DFT results

formula & space group & case & method & calculated band-gap energy [eV] & measured \\
\hline
ordered Hf₀.₅Zr₀.₅O₂ & I4₁/a, No. 88 & - & r²SCAN+rVV10 & 4.84 & - \\
AlInO₃ & R32, No. 155 & uniaxial strain ∥ [1-100]: +2.25% & GGA-PBEsol & 2.34 & - \\
Al₃PAs₂ & Imm2, No. 44 & in the Ga₃PAs₂ lattice & PBE+D4 & 1.50 & - \\
TiZr₂HfO₈ & Pmm2, No. 25 & - & AM05 & 1.75 & - \\
BiPTa₂O₄S₄ & - & sheet & HSE & 3.26 & - \\
InYSr₂Se₅ & Cmc2₁, No. 36 & in the Ba₂YInSe₅ lattice & HSE06@PBE & 2.03 & - \\
T1-phase NbNaO₃ & Cmcm, No. 63 & under biaxial strain of -4.5% in the (001) plane & GGA-PBEsol & 1.77 & unstrained NbNaO3 (perovskite, Pbcm): band gap = 3.3 eV \\
PbZrO3 & Pnma & - & HSE06@PBE & 3.80 & - \\
SrMnSbF & P4/nmm & -0.75% biaxial strain in the (001) plane & r²SCAN & 0.85 & - \\
BaTiO3 & P4mm & on the lattice of PbTiO3 & GW (G0W0@PBE) & 3.60 & unstrained BaTiO3 (tetragonal, P4mm): band gap = 3.26 eV (298 K) \\
ZnCdK₂P₂ & P-6m2, No. 187 & in the K₂CdZnAs₂ lattice & r²SCAN0 & 1.64 & - \\
Al₄In₂NP₅ & Cm, No. 8 & - & GGA-PBEsol & 0.00 & - \\